Simulation summary

Cu on the Zn site in Zn2EuSb2 (space group P-3m1) (ε_biaxial = -2%, strain plane (0001) in the ordered-cell basis, doping level 1/12) was studied in HSE06, where its density of states within about 0.4 eV of the Fermi energy equals 0.144 states/eV per atom, its spin polarization P close to the Fermi level equals 35.37 %, its net spin magnetisation per cell equals 41.48 μ_B and its maximum local spin moment equals 6.909 μ_B.

A neutral Nb-on-W antisite in Nb4WC2N3 (space group P-6m2) (40-atom cell) was studied in r2SCAN, where its density of states within about 0.4 eV of the Fermi energy equals 0.321 states/eV per atom.

Within r2SCAN, the (100) face of GaNi4Fe3 (space group I4/mmm) (d_slab = 7.1 Å) (remark: doubtful: it includes the strain energy of another functional's geometry) is found to have a surface energy per unit area of 2.24 J/m^2.

A neutral Si-on-Cu antisite (site 2 of 3) in Sr2NiCu3Si2 (space group P3m1) (32-atom cell) was studied in r2SCAN, where its density of states within about 0.4 eV of the Fermi energy equals 0.381 states/eV per atom.